Simulation summary

Compound	Space group	Theory	Superconducting temperature by anisotropic Eliashberg theory [K]
Tc2MoSi	No. 225	anisotropic Eliashberg theory in PBEsol	2.7